Computed values

the gas-phase reaction SiCl3(O2CH) → SiHCl3 + CO2 was studied in PBE0-D3(BJ) (remark: not checked against measurements), where its HTS − H_reactants at 298 K, single step equals 221.0 kJ mol⁻¹ and its single-step entropy of the transition state relative to the reactants at 298 K and 1 bar equals -8 J/(mol K).

BBr3 + SiH4 → BBr2SiH3 + HBr (silylation, gas phase) was studied in PW6B95-D3(BJ)//ωB97X-D3(BJ) (remark: not checked against measurements), where its enthalpic barrier at 298 K from infinitely separated reactants along the singlet reaction path equals 143.3 kJ mol⁻¹.

the gas-phase reaction RuCp(allyl)(CO) + H2 → Ru(allyl)H(CO) + CpH was studied in ωB97M(2)//PBE0-D3(BJ) (remark: not checked against measurements; the saddle lies below the separated products; oxidative addition wasn't searched), where its enthalpy of activation at 298 K (one step, relative to separated reactants) equals 213.2 kJ mol⁻¹.

the gas-phase abstraction WH2Cp2 + Cl → WHCp2 + HCl was studied in PW6B95-D3(BJ)//ωB97X-D3(BJ) (remark: the same calculation in ωB97M-V missed its lab check on activation energies; the saddle lies below the separated products; strong spin-orbit coupling is left out), where its 298 K activation enthalpy for the doublet channel measured from the separated-reactant asymptote equals -135.8 kJ mol⁻¹.

Within PBE0-D3(BJ)//ωB97X-D3(BJ), the formation of MoO(CH3O)(OH)F2 from MoO2F2 and CH3OH via gas-phase addition (remark: not checked against measurements) is found to have an enthalpic barrier at 298 K from infinitely separated reactants along the singlet reaction path of 38.1 kJ mol⁻¹.

the gas-phase reaction MgH2 + NH3 → MgH(NH2) + H2 was studied in ωB97M(2)//PBE0-D3(BJ) (remark: not checked against measurements; the barrier from the reactants' complex may be much higher), where its enthalpy of activation at 298 K (one step, relative to separated reactants) equals 15.7 kJ mol⁻¹.

Within CCSD(T)//ωB97X-D3(BJ), Ta(CH3)3Cl2 + SiH4 → Ta(SiH3)(CH3)3Cl + HCl (silylation, gas phase) (remark: not checked against measurements; its basis overbinds saddles with such heavy atoms, so the barrier is probably too low) is found to have an enthalpic barrier at 298 K from infinitely separated reactants along the singlet reaction path of 189.8 kJ mol⁻¹.

the gas-phase reaction SiMe3(NMe2) + NH3 → SiMe2(NH2)(NMe2) + CH4 was studied in CCSD(T)//PBE0-D3(BJ) (remark: not checked against measurements; the barrier from the reactants' complex may be much higher), where its enthalpy of activation at 298 K (one step, relative to separated reactants) equals 213.7 kJ mol⁻¹.

Within ωB97M(2)//ωB97M-V, the gas-phase reaction Ge(acac)2 + H2O → Ge(OH)(acac) + Hacac (acac: acetylacetonato) (remark: not checked against measurements; the barrier from the reactants' complex may be much higher) is found to have an enthalpy of activation at 298 K (one step, relative to separated reactants) of 38.3 kJ mol⁻¹.

gas-phase abstraction from ZrCl4 by atomic hydrogen to form ZrCl3 and HCl was studied in PW6B95-D3(BJ)//ωB97X-D3(BJ) (remark: the same calculation in ωB97M-V missed its lab check on activation energies; the saddle lies below the separated products), where its 298 K activation enthalpy for the doublet channel measured from the separated-reactant asymptote equals 43.4 kJ mol⁻¹.

Within r²SCAN+rVV10//PBE0-D3(BJ), the gas-phase reaction CH3OH → HCHO + H2 (remark: the same calculation in ωB97M-V missed its lab check on main-group barriers) is found to have a transition-state enthalpy relative to reactants at 298 K, one step of 350.9 kJ mol⁻¹.

the gas-phase reaction Co(dmap)3 + H2O → Co(OH)(dmap)2 + Hdmap (dmap: 1-dimethylamino-2-propoxo) was studied in ωB97M-V//PBE0-D3(BJ) (remark: not checked against measurements; a ground state's spin is unsure; the barrier from the reactants' complex may be much higher), where its enthalpy of activation at 298 K (one step, relative to separated reactants) equals 19.7 kJ mol⁻¹, its GTS − ΣG(separated reactants) at 298 K and 1 bar, one step equals 66 kJ mol⁻¹, its GTS − ΣG(separated reactants) at 500 K and 1 bar, one step equals 98 kJ mol⁻¹ and its GTS − ΣG(separated reactants) at 700 K and 1 bar, one step equals 130 kJ mol⁻¹.